DFT results

The band of the twist of CH2 bonded to C and Zn (mixed with the rock of CH3 bonded to C; one mode per cell) at the reacting site after the step Hf-O-H* + ZnEt2 → Hf-O-ZnEt* + C2H6 (earlier: HfCl4 binds at O-H and loses Cl as HCl, then H2O replaces the grafted group's Cl with OH, releasing HCl (three times)) on α-cristobalite SiO2(101) with 4.9 single silanols per nm² (1.6 nm² cell) was studied in GGA-PBEsol (remark: such values missed their lab check in r2SCAN+rVV10; another conformer than in r2SCAN+rVV10; the product may have lower forms), where its harmonic wavenumber equals 1201 cm-1.

A defect pair of C replacing N and P replacing Si in Si₂N₂O (space group Cmc2₁, No. 36) (charge -1, spin 1/2, about C1 symmetry, nucleus: Si with 1 O at 1.63 Å and 3 N at 1.71 to 1.74 Å, 3.0 Å from the atom with the most spin) was studied in DD-PBE0 on HSE06 geometries (remark: this charge is never the stable one; the isotropic part lacks core polarization), where its isotropic ²⁹Si hyperfine coupling a equals -25.2 MHz and its axial ²⁹Si hyperfine coupling b (A∥ = a + 2b) equals -1.86 MHz.

A defect pair of F replacing O and Ga replacing Sn in rutile SnO₂ (charge +1, spin 1/2, about Cs symmetry, nucleus: O with 1 Ga at 1.97 Å and 2 Sn at 2.09 to 2.10 Å, 2.77 Å from the atom with the most spin, mean of 2 alike) was studied in PBEsol on HSE06 geometries, where its isotropic ¹⁷O hyperfine coupling a equals -2.35 MHz, its axial ¹⁷O hyperfine coupling b (A∥ = a + 2b) equals -9.36 MHz, its quadrupole coupling eQVzz/h of ¹⁷O equals 5.71 MHz and its net spin on the atom (in its Voronoi cell) equals 0.060 electrons.

Pmc21 MgZnO₂ doped with 1.3×10^21 cm^-3 Sb on Mg sites (6.25% substitution) (ordered alloy, periodic array of neutral dopants, at the undoped r2SCAN lattice, site symmetry m, no spin-orbit coupling) was studied in r²SCAN (remark: the same calculation in HSE06 missed its lab check; another form is close in energy, and other methods may prefer it), where its computed change in the band gap (undoped host with as many electrons in jellium) equals -0.030 eV, its rise of the absorption edge (undoped host with as many electrons in jellium) equals 1.085 eV, its optical effective mass (undoped host with as many electrons in jellium) equals 0.505 m_e and its unscreened plasma energy (undoped host with as many electrons in jellium) equals 1.90 eV.

Within r²SCAN + defect scattering theory, a defect pair of interstitial Mo and a Co vacancy in CoSi₂ (space group Fm3̄m, No. 225) (in a hole beside the vacant site) (remark: not checked against measurements) is found to have a residual resistivity in the dilute limit of 24.0 μΩ cm per at.%.

a single Mn adatom at a close-packed step of Ta(110) was studied in GGA-PBEsol (remark: functionals disagree on its spin), where its energy at the step's foot relative to the terrace equals -0.743 eV.

Within PBEsol on HSE06 geometries, Cd replacing Si in zinc-blende SiGe (an ordered alloy, charge 0, spin 1, about C3v symmetry, nucleus: Ge with 4 Si at 2.40 to 2.41 Å, 3.81 Å from the atom with the most spin, mean of 6 alike) (remark: the ground state is unsure; probably depends on the cell's size; the isotropic part lacks core polarization) is found to have an isotropic ⁷³Ge hyperfine coupling a of -2.12 MHz and an axial ⁷³Ge hyperfine coupling b (A∥ = a + 2b) of -0.84 MHz.

(Be, Ge) co-doped layered hexagonal GaN with 8.33% Be and 8.33% Ge on the cation sites, layers held flat (stress-free, one quasi-random Ga40Be4Ge4N48 cell) was studied in HSE06 on r²SCAN+rVV10 geometries (remark: not checked against measurements), where its highest filled level relative to the wurtzite phase's (aligned at the anions) equals 0.37 eV and its lowest empty level relative to the wurtzite phase's (aligned at the anions) equals -0.07 eV.